{"formula": "orthorhombic TaLuN2O", "sg": "Pmc21", "xc": "AM05", "ΔEf [eV per atom]": -2.07}
{"formula": "orthorhombic TaW3", "sg": "Ama2", "xc": "PBEsol", "ΔEf [eV per atom]": 0.05}
{"formula": "Co2PtAl3", "sg": "P4/mmm", "xc": "r²SCAN", "ΔEf [eV per atom]": -0.67}
{"formula": "tetragonal AgScCa2O4", "sg": "P4/mmm", "xc": "MACE-MPA-0+D3(BJ) (machine-learned potential)", "ΔEf [eV per atom]": -2.55}
{"formula": "cubic Al2PdPt", "sg": "Fm-3m", "xc": "PET-OMAD-S (machine-learned potential)", "ΔEf [eV per atom]": -0.94}
{"formula": "monoclinic In4BAs3Sb2", "sg": "Cm", "xc": "r²SCAN", "ΔEf [eV per atom]": -0.08}
{"formula": "tetragonal PbGa2MgN4", "sg": "I-42m", "xc": "PBEsol", "ΔEf [eV per atom]": -0.26}
{"formula": "orthorhombic AgPtY", "sg": "Cmcm", "xc": "PET-OMat-S (machine-learned potential)", "ΔEf [eV per atom]": -0.84}
{"formula": "monoclinic AuMgF4", "sg": "P21/c", "xc": "LDA", "remark": "doubtful: it includes the strain energy of another functional's geometry", "ΔEf [eV per atom]": -2.30}
{"formula": "rhombohedral ScNa2O6Cl", "sg": "R-3", "xc": "optB88-vdW", "ΔEf [eV per atom]": -1.26}
{"formula": "cubic RuIr", "sg": "Pm-3m", "xc": "r²SCAN", "ΔEf [eV per atom]": 0.55}
{"formula": "Ga3AlNSb3", "sg": "Pmm2", "xc": "PET-MAD-S 1.6 (machine-learned potential)", "ΔEf [eV per atom]": 0.03}
{"formula": "GeO2", "sg": "Pnma", "expt.": "GeO2 (phase not stated): formation enthalpy -580 kJ/mol (298 K)", "xc": "r²SCAN", "ΔEf [eV per atom]": -1.75}
{"formula": "orthorhombic ordered Mg0.5Zn0.5ThN2", "sg": "Pmm2", "xc": "rVV10+SOC", "ΔEf [eV per atom]": -1.14}
{"formula": "tetragonal ZrGd3O", "sg": "P-4m2", "xc": "HSE06", "ΔEf [eV per atom]": -0.99}
{"formula": "TaBTe", "sg": "R-3m", "xc": "rVV10", "ΔEf [eV per atom]": -0.39}
{"formula": "ScTiFe4", "sg": "F-43m", "xc": "r2SCAN+rVV10", "remark": "doubtful", "ΔEf [eV per atom]": -0.22}
{"formula": "orthorhombic CuNiRhZr", "sg": "Pmmm", "xc": "HSE06", "ΔEf [eV per atom]": -0.57}
{"formula": "monoclinic ordered CaHf0.5Zr0.5O3", "sg": "C2/m", "xc": "PBEsol", "ΔEf [eV per atom]": -3.35}
{"formula": "tetragonal Co4Ru2ScZrC2", "sg": "I4/mmm", "xc": "LDA", "remark": "doubtful: it includes the strain energy of another functional's geometry", "ΔEf [eV per atom]": -0.35}
{"formula": "trigonal V2TiTa3C6", "sg": "P3m1", "xc": "vdW-DF-C09", "remark": "doubtful: it includes the strain energy of another functional's geometry", "ΔEf [eV per atom]": -0.72}
{"formula": "LuScCu2O4", "sg": "P-3m1", "xc": "PBEsol", "ΔEf [eV per atom]": -2.38}
{"formula": "monoclinic ordered Sn0.2Ge0.8S0.4Te0.6", "sg": "Cm", "xc": "PBEsol", "ΔEf [eV per atom]": -0.19}
{"formula": "orthorhombic InHf3N", "sg": "Pmmm", "xc": "SCAN", "ΔEf [eV per atom]": -0.92}
{"formula": "Ir2GeSb", "sg": "Pmc21", "xc": "PET-OMAD-S (machine-learned potential)", "ΔEf [eV per atom]": -0.24}
{"formula": "NaCaCdSb", "sg": "F-43m", "xc": "HSE06", "ΔEf [eV per atom]": -0.53}
{"formula": "tetragonal LiMgN", "sg": "P42/mmc", "xc": "r²SCAN", "ΔEf [eV per atom]": -0.65}
{"formula": "Ca2O2BrCl", "sg": "C2/m", "xc": "rVV10", "ΔEf [eV per atom]": -2.33}
{"formula": "rhombohedral ZnIr3Y2", "sg": "R-3m", "xc": "N12", "ΔEf [eV per atom]": -0.70}
{"formula": "triclinic CoAlCa2O5", "sg": "P1", "xc": "PBEsol", "remark": "not the ground state", "ΔEf [eV per atom]": -2.46}
{"formula": "Cs4HFBr2", "sg": "P2/m", "xc": "SevenNet-0 (machine-learned potential)", "ΔEf [eV per atom]": -1.63}
{"formula": "Cd5S2Te3", "sg": "Imm2", "xc": "N12", "ΔEf [eV per atom]": -0.42}